Simulation summary

| compound | case | theory | remark | K_VRH [GPa] | Hill average of the shear modulus, μH [GPa] |
|---|---|---|---|---|---|
| P42/nmc-phase ZrO2 whose cation sites are 18.8% Tm and whose O sites are 4.69% vacant, the vacancies compensating the dopant | zero stress, one Zr26Tm6O61 special quasirandom structure (SQS) | r²SCAN+rVV10 | not checked against measurements; nearer to cubic than to tetragonal | 184 | 69 |